Relaxed structures from a DFT study of these cases:
- S on Si's site with added H near the interface of HfO2/SiO2 on Si0.75Ge0.25(001) strained to Si
- S on Si's site near the interface of HfO2/SiO2 on Si0.75Ge0.25(001) strained to Si

They can include metastable forms and reference structures, such as a clean host or a free molecule. Learned potentials proposed many of the starting structures, and made any amorphous part.

A periodic cell (Ge22H4Hf33O130SSi99, charge +1, net moment 1 μB), relaxed in r2SCAN:
289
Lattice="10.8885 0 0 0 10.8885 0 1.0626 -0.3853 38.1647" pbc="T T T"
O 2.875 2.746 0.078
O 8.344 8.111 0.129
Si 4.078 3.847 0.202
Si 9.505 9.25 0.182
Si 1.625 1.73 0.311
Si 2.032 7.038 0.275
Si 4.112 9.365 0.258
Si 7.236 6.956 0.389
Si 7.544 1.773 0.463
Si 9.184 3.545 0.467
Ge 2.865 0.034 1.514
Si 0.278 8.121 1.469
Si 8.559 0.026 1.62
Si 5.716 2.75 1.566
Si 3.103 5.486 1.619
Ge 5.625 8.158 1.618
Ge 8.338 5.361 1.712
Ge 0.103 2.73 1.755
Si 4.345 1.353 2.897
Si 9.849 6.768 2.925
Si 1.554 9.497 2.936
Ge 7.068 9.583 2.95
Ge 1.598 4.188 2.976
Si 6.949 4.049 3.099
Si 4.37 6.778 3.089
Si 9.813 1.26 3.16
Si 5.666 0.025 4.334
Ge 2.989 2.713 4.319
Ge 8.445 8.118 4.328
Si 2.938 8.175 4.333
Si 8.379 2.675 4.392
Si 0.238 5.492 4.399
Si 5.682 5.421 4.475
Si 0.315 10.814 4.454
Si 7.018 1.339 5.739
Si 9.767 4.071 5.715
Si 1.6 6.83 5.73
Si 4.325 9.531 5.697
Si 9.783 9.489 5.745
Si 1.672 1.343 5.769
Si 4.291 4.079 5.773
Si 7.078 6.753 5.78
Si 3.07 0.029 7.14
Ge 8.403 -0.032 7.116
Si 0.279 2.738 7.061
Ge 5.649 2.69 7.134
Si 8.434 5.386 7.149
Ge 2.934 5.46 7.15
Ge 0.219 8.121 7.149
Si 5.661 8.13 7.051
Si 9.848 1.38 8.417
Si 7.009 9.418 8.435
Si 1.565 4.078 8.524
Si 9.756 6.725 8.536
Si 4.349 6.813 8.51
Ge 1.665 9.543 8.469
Si 4.396 1.336 8.619
Ge 7.034 4.036 8.579
Si 0.272 0.019 9.787
Si 8.364 8.097 9.826
Ge 8.454 2.573 9.944
Si 2.97 2.761 9.88
Si 11.102 5.422 9.939
Si 5.674 5.485 9.924
Ge 2.989 8.166 9.947
Si 5.813 10.785 9.907
Si 9.562 9.714 11.032
Si 7.765 0.542 11.104
Si 1.58 1.397 11.161
Si 4.163 4.286 11.213
Si 9.695 4.085 11.279
Si 6.994 6.849 11.309
Si 1.444 6.922 11.304
Si 4.403 9.554 11.294
Ge 3.033 0.138 12.544
Ge 11.039 2.661 12.562
Si 10.892 8.378 12.604
Ge 8.287 5.423 12.701
Si 2.879 5.613 12.668
Ge 5.678 8.221 12.796
Si 7.669 0.643 13.4
S 6.058 2.31 13.511
Ge 1.52 4.133 13.888
Si 1.564 9.662 13.857
Si 9.672 6.917 14.064
Si 9.717 1.459 14.173
Si 4.162 6.925 14.176
Si 4.237 1.246 14.343
Si 7.046 4.153 14.399
Ge 6.85 9.578 14.544
Si 0.496 0.233 15.33
Si 2.588 2.611 15.291
Si 10.961 5.369 15.273
Si 3.072 8.702 15.384
Si 8.836 3.118 15.524
Si 5.725 5.803 15.516
O 1.52 1.45 15.728
Si 8.193 7.866 15.672
Si 4.848 10.289 15.666
O 6.99 6.779 15.86
O 9.907 4.28 15.964
H 0.884 6.033 16.316
O 3.001 3.404 16.631
O 11.14 10.305 16.725
O 8.279 2.26 16.79
O 2.275 8.549 16.832
O 5.04 5.485 16.947
H 5.047 10.651 17.096
O 8.824 8.075 17.165
Si 1.186 9.394 17.723
O 6.476 3.624 18.02
Si 2.567 3.426 18.198
O 10.043 5.974 18.206
Si 7.854 2.793 18.269
O 1.053 4.034 18.309
Si 5.298 4.694 18.337
Si 9.707 7.539 18.436
O 11.09 8.369 18.477
O 2.659 1.924 18.75
O 9.207 3.555 18.771
O 1.975 10.295 18.802
O 3.826 4.229 18.859
Si 10.498 4.568 18.898
O 7.381 1.585 19.198
O 5.95 5.612 19.489
Si 2.059 0.768 19.699
O 8.897 7.748 19.841
O 11.441 1.267 20.052
O 6.64 10.102 20.157
Si 7.506 0.572 20.448
O 10.738 4.834 20.455
O 9.107 0.288 20.57
O 2.925 0.57 21.036
Si 6.385 5.217 21.009
Si 10.368 1.044 21.22
O 7.823 4.542 21.248
Si 9.154 8.012 21.433
Hf 5.98 8.829 21.505
O 5.277 4.176 21.608
O 6.388 6.69 21.701
O 10.354 8.957 21.731
O 3.235 5.76 21.826
O 7.076 1.213 21.852
Hf 9.695 4.477 22.038
O 4.134 8.231 22.03
O 10.021 2.435 22.053
O 2.853 3.136 22.325
O 9.289 6.602 22.278
O 1.536 7.705 22.305
O 7.835 8.617 22.269
Si 3.875 4.371 22.361
O 11.002 0.281 22.501
Si 2.999 7.19 22.532
O 5.348 10.303 22.758
Hf 3.153 1.031 22.962
O 11.283 4.819 23.327
Hf 0.675 9.233 23.287
Hf 7.564 6.663 23.543
O 2.562 9.958 23.452
Hf 6.568 0.847 23.736
O 4.896 1.967 23.771
O 1.581 1.807 23.886
O 3.822 4.608 24.014
O 6.46 5.018 23.98
Hf 10.424 1.534 24.133
O 8.849 4.872 24.128
O 8.402 1.99 24.179
O 3.331 7.215 24.206
O 5.857 7.629 24.222
Hf 1.836 3.822 24.345
Hf 4.413 9.202 24.311
O 11.457 7.825 24.821
Hf 10.422 6.034 24.916
O 10.624 10.595 24.899
O 8.732 7.465 24.978
O 6.211 10.14 25.067
O 3.707 0.327 25.221
Hf 7.489 3.609 25.181
Hf 5.024 5.921 25.151
O 10.995 3.066 25.424
O 1.373 5.475 25.641
O 6.576 1.666 25.728
Hf 4.534 2.194 25.904
O 2.708 3.002 26.062
O 5.574 4.007 26.086
Hf 2.145 7.311 26.178
O 3.705 8.766 26.206
O 6.7 6.253 26.479
O 3.75 6.019 26.672
O 8.591 9.764 26.701
O 9.785 5.983 26.786
Hf 6.801 -0.264 26.939
O 1.446 0.766 27.008
Hf 8.287 7.581 26.97
O 1.266 9.107 27.035
Hf 10.509 10.412 26.956
O 7.988 3.746 27.07
Hf 3.005 10.464 27.079
O 9.917 1.445 27.191
Hf 0.929 2.704 27.325
O 4.686 0.865 27.519
O 6.49 8.785 27.72
Hf 6.502 4.901 28.055
O 1.937 6.893 28.237
O 9.958 7.931 28.2
O 7.264 1.114 28.361
O 10.382 3.898 28.367
Hf 8.869 2.481 28.541
O 2.236 3.775 28.481
O 4.9 3.636 28.597
Hf 3.365 5.459 28.654
O 8.01 6.157 28.716
Hf 9.943 5.836 28.923
O 5.215 6.362 29.008
O 2.755 9.708 29.032
O 10.611 10.322 29.036
Hf 0.822 8.497 29.142
Hf 5.595 1.865 29.365
O 0.921 1.85 29.504
O 7.291 3.455 29.564
Hf 5.762 8.299 29.553
O 5.406 10.451 29.81
O 3.728 1.483 30.057
O 11.066 6.914 30.279
O 9.273 1.867 30.435
Hf 2.356 2.946 30.358
O 2.909 5.088 30.541
O 7.38 8.173 30.528
Hf 10.896 0.473 30.745
Hf 3.608 10.338 30.679
O 9.53 4.649 30.896
O 4.395 8.441 31.046
O 0.907 9.342 31.048
O 5.848 2.482 31.393
Hf 7.924 3.222 31.554
O 1.944 0.834 31.758
O 1.05 3.667 31.805
Si 10.572 4.481 32.111
Si 7.705 8.381 32.096
O 3.496 3.352 32.233
O 7.069 4.909 32.224
Hf 11.158 7.842 32.295
O 9.875 0.073 32.432
O 2.387 7.186 32.417
O 9.165 7.822 32.371
O 7.452 9.932 32.455
Hf 2.507 5.159 32.612
Si 4.828 2.573 32.666
O 7.798 1.685 32.791
O 11.227 5.787 32.784
O 6.492 7.57 32.914
O 3.208 9.811 32.854
O 4.261 1.088 33.039
Si 8.399 0.222 33.069
Si 2.747 0.449 33.143
O 4.719 5.917 33.097
Hf 4.049 7.925 33.114
O 9.751 3.557 33.207
Si 6.368 5.916 33.24
O 5.447 3.289 33.996
O 11.207 8.693 34.087
O 1.926 0.752 34.463
O 2.432 5.156 34.576
O 8.257 0.027 34.692
O 7.184 5.811 34.652
Si 9.979 3.403 34.865
O 3.411 7.575 34.974
O 11.508 2.858 35.205
O 8.794 2.471 35.416
O 9.639 4.88 35.413
O 9.263 7.439 35.395
O 3.492 2.517 35.48
Si 5.12 2.769 35.519
Si 10.763 8.105 35.511
Si 1.959 1.939 35.574
Si 8.491 6.029 35.6
Si 2.437 6.41 35.59
Si 7.809 1.203 35.701
O 6.198 1.537 35.674
O 11.821 6.942 35.891
O 5.456 3.774 36.765
O 10.823 9.188 36.756
O 1.868 1.25 37.042
O 2.858 5.83 37.058
O 7.881 5.952 37.108
O 8.147 0.722 37.201
H 5.836 9.549 37.221
H 10.762 3.606 37.325
O 4.062 7.879 37.957

A periodic cell (Ge22H4Hf33O130SSi99, charge +1, net moment 1 μB), relaxed in r2SCAN:
289
Lattice="10.8885 0 0 0 10.8885 0 1.0626 -0.3853 38.1647" pbc="T T T"
O 2.832 2.805 0.106
O 8.292 8.182 0.148
Si 4.042 3.899 0.218
Si 9.468 9.306 0.193
Si 1.584 1.784 0.329
Si 1.988 7.091 0.288
Si 4.053 9.428 0.28
Si 7.194 7.015 0.396
Si 7.498 1.844 0.485
Si 9.136 3.614 0.484
Ge 2.814 0.094 1.548
Si 0.233 8.176 1.498
Si 8.511 0.095 1.635
Si 5.674 2.824 1.611
Si 3.064 5.546 1.639
Ge 5.572 8.215 1.626
Ge 8.292 5.429 1.735
Ge 0.053 2.789 1.766
Si 4.285 1.421 2.926
Ge 1.543 4.252 2.988
Si 9.792 6.834 2.957
Si 1.501 9.563 2.977
Ge 7 9.663 2.956
Si 6.904 4.147 3.148
Si 4.319 6.85 3.116
Si 9.753 1.337 3.184
Ge 2.918 2.775 4.343
Ge 8.383 8.211 4.333
Si 5.599 0.095 4.366
Si 8.332 2.761 4.436
Si 0.187 5.551 4.425
Si 2.896 8.245 4.377
Si 0.24 -0.004 4.485
Si 5.637 5.533 4.533
Si 1.585 1.411 5.806
Si 6.959 1.411 5.758
Si 4.241 4.135 5.774
Si 9.724 4.15 5.781
Si 1.544 6.891 5.754
Si 7.02 6.921 5.837
Si 4.264 9.616 5.766
Si 9.709 9.556 5.779
Ge 5.587 2.754 7.148
Ge 2.889 5.509 7.143
Ge 8.33 0.046 7.15
Si 2.945 0.082 7.192
Si 0.208 2.783 7.154
Si 8.397 5.546 7.154
Ge 11.041 8.183 7.17
Si 5.647 8.321 7.188
Si 9.736 1.403 8.507
Ge 6.982 4.179 8.505
Si 4.285 6.898 8.476
Si 4.286 1.406 8.618
Si 1.533 4.149 8.561
Si 9.693 6.849 8.614
Ge 1.523 9.6 8.555
Si 6.982 9.659 8.658
Si 10.99 0.038 9.931
Si 2.921 2.794 9.917
Ge 8.343 2.752 9.877
Si 11.049 5.458 9.949
Si 5.636 5.597 9.857
Ge 2.899 8.152 9.923
Si 8.33 8.245 9.964
Si 5.622 0.129 10.097
Si 1.535 1.388 11.166
Si 4.268 4.28 11.215
Si 9.663 4.111 11.286
Si 1.502 6.816 11.317
Si 6.97 6.88 11.306
Si 4.285 9.505 11.269
Si 9.589 9.636 11.394
S 6.167 3.319 12.159
Si 6.191 1.086 12.269
Ge 2.871 0.002 12.522
Ge 11.023 2.651 12.549
Si 2.933 5.529 12.719
Ge 8.385 5.557 12.69
Si 11.029 8.21 12.665
Ge 5.637 8.2 12.778
Si 8.217 -0.014 12.993
Ge 1.601 3.986 13.891
Si 1.609 9.495 13.904
Si 4.455 1.027 13.986
Si 9.81 1.29 14.109
Si 7.027 4.154 14.091
Si 9.803 6.837 14.097
Si 4.207 6.869 14.194
Ge 7.009 9.396 14.499
Si 2.826 2.42 15.145
Si 10.955 5.159 15.232
Si 0.615 0.128 15.315
Si 8.716 2.917 15.303
Si 5.787 5.689 15.44
Si 3.192 8.644 15.409
Si 4.985 10.227 15.516
O 1.783 1.243 15.599
O 9.755 4.12 15.743
Si 8.263 7.693 15.666
O 7.125 6.535 15.852
H 0.804 5.759 16.36
O 3.154 3.192 16.533
O 8.127 2.185 16.627
O 11.239 10.283 16.757
H 5.142 -0.121 16.896
O 5.087 5.349 16.861
O 2.392 8.526 16.857
O 8.862 7.96 17.161
Si 1.256 9.321 17.734
O 6.494 3.537 18.047
Si 2.621 3.283 18.075
Si 7.864 2.68 18.157
O 1.094 3.889 18.163
O 10.083 5.845 18.174
Si 5.311 4.609 18.285
Si 9.772 7.419 18.406
O 11.16 8.241 18.411
O 9.262 3.399 18.601
O 2.69 1.803 18.687
O 3.827 4.138 18.768
Si 10.545 4.408 18.8
O 1.988 10.184 18.881
O 7.453 1.457 19.098
O 5.922 5.552 19.444
Si 2.088 0.702 19.697
O 8.979 7.654 19.817
O 0.588 1.233 20.047
O 6.682 10.032 20.134
Si 7.541 0.51 20.404
O 10.771 4.628 20.369
O 9.142 0.233 20.569
O 2.962 0.548 21.034
Si 6.401 5.162 20.955
Si 10.399 0.998 21.21
O 7.853 4.502 21.182
Si 9.202 7.951 21.404
Hf 6.011 8.772 21.481
O 5.303 4.128 21.589
O 6.409 6.631 21.659
O 10.383 8.914 21.718
O 7.088 1.179 21.792
O 3.268 5.723 21.815
O 10.034 2.381 22.05
Hf 9.729 4.426 21.984
O 4.159 8.196 22.016
O 9.338 6.541 22.25
O 7.872 8.543 22.23
O 2.871 3.107 22.319
Si 3.906 4.332 22.349
O 1.562 7.662 22.296
O 11.041 0.241 22.491
Si 3.027 7.153 22.518
O 5.399 10.251 22.733
Hf 3.163 1.005 22.956
O 11.299 4.779 23.292
Hf 0.703 9.197 23.273
O 2.592 9.921 23.437
Hf 7.588 6.608 23.502
Hf 6.59 0.822 23.691
O 4.918 1.932 23.738
O 1.594 1.784 23.88
O 3.85 4.57 24.005
O 6.476 4.98 23.973
Hf 10.442 1.506 24.117
O 8.867 4.825 24.099
O 8.415 1.95 24.157
O 3.357 7.18 24.194
O 5.886 7.591 24.187
Hf 1.853 3.798 24.327
Hf 4.443 9.168 24.286
O 11.468 7.795 24.806
Hf 10.434 5.999 24.887
O 8.74 7.422 24.945
O 10.645 10.57 24.889
O 6.222 10.124 25.048
Hf 5.043 5.896 25.14
O 3.717 0.313 25.202
Hf 7.508 3.576 25.17
O 11.006 3.045 25.41
O 1.387 5.451 25.614
O 6.589 1.645 25.7
Hf 4.548 2.175 25.877
O 2.722 2.982 26.051
O 5.592 3.986 26.085
Hf 2.158 7.289 26.164
O 3.717 8.747 26.181
O 6.703 6.248 26.474
O 3.762 5.999 26.662
O 8.605 9.744 26.675
O 9.799 5.968 26.763
Hf 6.823 -0.27 26.915
Hf 8.303 7.562 26.941
Hf 10.523 10.395 26.946
O 1.457 0.751 27.005
O 1.282 9.094 27.019
O 7.999 3.733 27.061
Hf 3.02 10.449 27.056
O 9.925 1.428 27.185
Hf 0.941 2.691 27.313
O 4.691 0.865 27.504
O 6.497 8.792 27.714
Hf 6.513 4.894 28.048
O 1.941 6.875 28.222
O 9.978 7.922 28.171
O 7.265 1.11 28.347
O 10.392 3.889 28.357
Hf 8.878 2.47 28.532
O 2.245 3.764 28.474
O 4.907 3.647 28.609
Hf 3.382 5.447 28.649
O 8.029 6.151 28.7
Hf 9.961 5.832 28.905
O 5.227 6.367 29.003
O 2.773 9.695 29.015
O 10.621 10.311 29.03
Hf 0.838 8.49 29.13
Hf 5.597 1.857 29.36
O 0.922 1.845 29.505
Hf 5.765 8.309 29.545
O 7.3 3.448 29.557
O 5.404 10.464 29.814
O 3.727 1.487 30.054
O 11.068 6.921 30.271
O 9.275 1.859 30.43
Hf 2.353 2.949 30.358
O 2.898 5.096 30.535
O 7.382 8.195 30.524
Hf 10.897 0.47 30.741
Hf 3.599 10.342 30.671
O 9.537 4.648 30.89
O 4.399 8.451 31.045
O 0.928 9.345 31.04
O 5.851 2.486 31.395
Hf 7.927 3.227 31.547
O 1.945 0.844 31.76
O 1.052 3.672 31.812
Si 10.574 4.491 32.109
Si 7.709 8.393 32.094
O 3.501 3.368 32.225
O 7.071 4.912 32.227
Hf 11.161 7.854 32.291
O 9.88 0.077 32.438
O 2.389 7.199 32.417
O 9.169 7.83 32.362
O 7.46 9.938 32.477
Hf 2.511 5.171 32.612
Si 4.831 2.588 32.668
O 7.807 1.696 32.792
O 11.231 5.801 32.777
O 6.495 7.576 32.905
O 3.212 9.827 32.858
Si 8.407 0.234 33.081
Si 2.748 0.465 33.147
O 4.26 1.11 33.055
O 4.718 5.929 33.095
Hf 4.052 7.94 33.111
O 9.75 3.579 33.212
Si 6.368 5.924 33.237
O 5.436 3.316 34.001
O 11.198 8.713 34.085
O 1.923 0.776 34.467
O 2.426 5.183 34.581
O 8.259 0.059 34.71
O 7.178 5.83 34.655
Si 9.969 3.433 34.869
O 3.412 7.597 34.975
O 11.496 2.883 35.216
O 8.78 2.507 35.422
O 9.631 4.911 35.42
O 9.253 7.469 35.401
O 3.479 2.543 35.492
Si 5.105 2.799 35.525
Si 10.753 8.136 35.514
Si 1.947 1.963 35.578
Si 8.482 6.058 35.606
Si 2.431 6.439 35.593
Si 7.796 1.24 35.708
O 6.184 1.567 35.673
O 11.815 6.977 35.895
O 5.436 3.798 36.78
O 10.805 9.218 36.765
O 1.847 1.283 37.052
O 2.841 5.873 37.072
O 7.868 5.993 37.114
O 8.11 0.785 37.224
H 5.771 9.624 37.246
H 10.711 3.678 37.342
O 3.998 7.949 37.974

A periodic cell (Ge22H4Hf33O130SSi99), relaxed in r2SCAN:
289
Lattice="10.8885 0 0 0 10.8885 0 1.0626 -0.3853 38.1647" pbc="T T T"
O 2.818 2.794 0.07
O 8.289 8.16 0.119
Si 4.027 3.889 0.217
Si 9.457 9.293 0.197
Si 1.575 1.773 0.325
Si 1.978 7.082 0.294
Si 4.047 9.414 0.279
Si 7.186 7.003 0.398
Si 7.482 1.827 0.488
Si 9.123 3.595 0.486
Ge 2.807 0.083 1.542
Si 0.222 8.163 1.498
Si 8.495 0.074 1.632
Si 5.652 2.806 1.6
Si 3.05 5.531 1.637
Ge 5.567 8.203 1.625
Ge 8.283 5.415 1.732
Ge 0.048 2.778 1.762
Si 4.271 1.411 2.933
Ge 1.536 4.238 2.995
Si 9.786 6.817 2.96
Si 1.496 9.549 2.968
Ge 6.997 9.639 2.964
Si 6.886 4.122 3.129
Si 4.312 6.833 3.109
Si 9.743 1.318 3.171
Ge 8.379 8.187 4.347
Si 5.594 0.079 4.36
Si 8.314 2.738 4.414
Ge 2.906 2.764 4.361
Si 0.177 5.533 4.43
Si 2.889 8.229 4.367
Si 0.233 -0.019 4.471
Si 5.625 5.503 4.518
Si 4.263 9.596 5.749
Si 1.554 1.397 5.808
Si 6.959 1.391 5.755
Si 4.239 4.128 5.789
Si 9.695 4.12 5.76
Si 1.546 6.875 5.75
Si 7.015 6.869 5.828
Si 9.719 9.542 5.778
Ge 5.597 2.736 7.148
Si 11.041 2.761 7.149
Ge 8.337 0.026 7.15
Si 2.949 0.078 7.162
Ge 2.88 5.505 7.159
Si 8.382 5.492 7.162
Ge 11.049 8.168 7.169
Si 5.63 8.259 7.152
Si 1.499 4.114 8.521
Ge 6.956 4.168 8.543
Si 4.302 6.872 8.506
Ge 1.547 9.601 8.53
Si 4.251 1.419 8.594
Si 9.704 1.39 8.556
Si 9.693 6.817 8.59
Si 6.986 9.58 8.591
Si 11.042 0.03 9.93
Si 2.937 2.879 9.887
Si 5.538 5.489 9.914
Si 11.077 5.466 9.929
Ge 2.935 8.193 9.932
Si 8.334 8.189 9.949
Si 5.639 0.078 9.971
Ge 8.305 2.743 9.976
Si 1.612 1.408 11.133
Si 4.403 4.032 11.323
Si 9.729 4.098 11.281
Si 1.568 6.795 11.309
Si 6.946 6.8 11.254
Si 4.359 9.545 11.294
Si 9.723 9.511 11.344
Si 7.075 1.274 11.445
Si 2.99 0.089 12.477
Ge 11.086 2.637 12.552
Si 3.033 5.477 12.566
Ge 8.312 5.434 12.653
Ge 5.671 8.154 12.75
Si 11.118 8.153 12.672
Si 8.391 -0.093 12.833
S 6.238 2.187 13.403
Ge 1.601 4.104 13.829
Si 1.698 9.592 13.851
Si 9.802 1.297 14.072
Si 4.202 6.834 14.137
Si 9.75 6.794 14.073
Ge 4.278 1.178 14.208
Si 7.096 4.068 14.258
Ge 7.041 9.45 14.359
Si 2.646 2.576 15.232
Si 10.986 5.203 15.241
Si 0.6 0.172 15.275
Si 8.828 2.946 15.399
Si 5.79 5.705 15.435
Si 3.246 8.669 15.361
Si 5.076 10.231 15.522
Si 8.249 7.756 15.612
O 1.646 1.368 15.695
O 7.079 6.632 15.835
O 9.964 4.048 15.874
H 0.867 5.859 16.322
O 3.05 3.345 16.593
O 8.272 2.158 16.719
O 11.226 10.259 16.689
O 2.426 8.565 16.814
O 5.091 5.395 16.876
H 5.304 10.657 16.932
O 8.858 8.018 17.121
Si 1.268 9.342 17.672
O 6.515 3.558 17.997
Si 2.607 3.369 18.15
Si 7.888 2.714 18.19
O 10.055 5.899 18.163
O 1.091 3.972 18.283
Si 5.335 4.633 18.275
Si 9.765 7.481 18.365
O 11.173 8.273 18.382
O 2.687 1.872 18.725
O 9.242 3.47 18.71
O 3.864 4.173 18.817
Si 10.522 4.493 18.839
O 1.985 10.234 18.819
O 7.425 1.523 19.155
O 5.971 5.556 19.443
Si 2.074 0.726 19.673
O 8.982 7.715 19.795
O 0.57 1.24 20.035
O 6.658 10.07 20.143
Si 7.527 0.541 20.422
O 10.741 4.764 20.406
O 9.125 0.251 20.583
O 2.932 0.552 21.026
Si 6.388 5.181 20.967
Si 10.391 1.018 21.203
O 7.829 4.521 21.245
Si 9.188 7.979 21.387
Hf 5.992 8.797 21.476
O 5.281 4.151 21.592
O 6.38 6.656 21.664
O 10.362 8.942 21.734
O 7.082 1.196 21.82
O 3.246 5.746 21.818
O 10.035 2.407 22.042
Hf 9.713 4.453 21.997
O 4.14 8.22 22.03
O 9.315 6.573 22.246
O 7.851 8.567 22.217
O 2.852 3.127 22.315
Si 3.884 4.354 22.346
O 1.543 7.685 22.305
O 11.037 0.267 22.489
Si 3.008 7.174 22.524
O 5.379 10.273 22.738
Hf 3.147 1.021 22.94
O 11.287 4.803 23.31
Hf 0.686 9.221 23.278
O 2.576 9.944 23.444
Hf 7.575 6.631 23.495
Hf 6.574 0.837 23.704
O 4.898 1.948 23.742
O 1.587 1.802 23.884
O 3.832 4.589 24.004
O 6.463 5.001 23.974
Hf 10.431 1.528 24.11
O 8.854 4.856 24.111
O 8.406 1.977 24.163
O 3.339 7.198 24.2
O 5.87 7.609 24.194
Hf 1.84 3.816 24.333
Hf 4.427 9.186 24.288
O 11.455 7.818 24.815
Hf 10.422 6.024 24.894
O 8.722 7.446 24.948
O 10.626 10.592 24.888
Hf 5.03 5.914 25.139
O 6.212 10.135 25.054
O 3.709 0.324 25.212
Hf 7.496 3.598 25.169
O 10.995 3.057 25.413
O 1.372 5.468 25.626
O 6.576 1.661 25.705
Hf 4.534 2.188 25.878
O 2.71 2.999 26.056
O 5.579 4.001 26.082
Hf 2.147 7.306 26.168
O 3.706 8.761 26.188
O 6.69 6.263 26.477
O 3.751 6.013 26.663
O 8.592 9.761 26.681
O 9.781 5.986 26.767
Hf 6.808 -0.255 26.921
Hf 8.288 7.578 26.943
Hf 10.511 10.412 26.946
O 1.446 0.765 27.003
O 1.27 9.109 27.024
O 7.987 3.749 27.061
Hf 3.009 10.463 27.061
O 9.914 1.443 27.191
Hf 0.928 2.704 27.316
O 4.682 0.878 27.507
O 6.484 8.804 27.715
Hf 6.499 4.907 28.047
O 1.936 6.894 28.227
O 9.962 7.936 28.177
O 7.256 1.124 28.35
O 10.38 3.905 28.356
Hf 8.866 2.487 28.535
O 2.231 3.779 28.474
O 4.894 3.659 28.605
Hf 3.368 5.46 28.65
O 8.012 6.165 28.702
Hf 9.944 5.845 28.909
O 5.213 6.378 29.003
O 2.758 9.713 29.022
O 10.608 10.325 29.028
Hf 0.822 8.503 29.134
Hf 5.586 1.873 29.36
O 0.911 1.857 29.5
Hf 5.752 8.318 29.546
O 7.287 3.462 29.557
O 5.398 10.476 29.814
O 3.716 1.5 30.048
O 11.058 6.928 30.269
O 9.266 1.874 30.429
Hf 2.341 2.96 30.357
O 2.891 5.103 30.535
O 7.369 8.197 30.522
Hf 10.885 0.481 30.741
Hf 3.595 10.355 30.675
O 9.523 4.662 30.886
O 4.387 8.462 31.042
O 0.903 9.354 31.042
O 5.835 2.5 31.39
Hf 7.914 3.238 31.55
O 1.932 0.851 31.753
O 1.037 3.68 31.805
Si 10.559 4.498 32.107
Si 7.695 8.396 32.092
O 3.483 3.371 32.225
O 7.055 4.924 32.22
Hf 11.148 7.862 32.298
O 9.864 0.087 32.431
O 2.375 7.205 32.413
O 9.155 7.832 32.356
O 7.447 9.943 32.465
Hf 2.496 5.177 32.615
Si 4.816 2.594 32.666
O 7.787 1.697 32.778
O 11.217 5.806 32.776
O 6.48 7.584 32.904
O 3.194 9.831 32.851
O 4.247 1.109 33.033
Si 8.39 0.239 33.076
Si 2.732 0.47 33.142
O 4.704 5.936 33.09
Hf 4.036 7.944 33.115
O 9.73 3.583 33.202
Si 6.354 5.93 33.237
O 5.423 3.317 33.996
O 11.177 8.721 34.084
O 1.905 0.777 34.457
O 2.419 5.187 34.576
O 7.164 5.832 34.65
O 8.24 0.061 34.7
Si 9.954 3.432 34.866
O 3.395 7.6 34.969
O 11.482 2.883 35.197
O 8.761 2.505 35.403
O 9.616 4.913 35.406
O 9.236 7.468 35.386
O 3.464 2.542 35.468
Si 5.09 2.799 35.525
Si 10.735 8.138 35.515
Si 1.932 1.962 35.577
Si 8.467 6.059 35.607
Si 2.416 6.44 35.597
Si 7.78 1.237 35.708
O 6.168 1.564 35.659
O 11.796 6.971 35.871
O 5.422 3.799 36.771
O 10.795 9.214 36.761
O 1.834 1.277 37.04
O 2.823 5.872 37.068
O 7.853 5.986 37.108
O 8.102 0.779 37.212
H 5.761 9.603 37.236
H 10.681 3.643 37.33
O 3.994 7.933 37.966
